MoAs (P6_3/mmc) / DFT (LDA) / density of states within about 0.2 eV of the Fermi level 0.480 states/eV per atom
MnIrCoGe (F-43m), 12 GPa / DFT-PBEsol / density of states within about 0.2 eV of the Fermi level 0.264 states/eV per atom / mean Fermi velocity 5.724 10⁵ m/s / spin polarisation near the Fermi level 91.72 % / largest spin moment on one atom 3.239 μB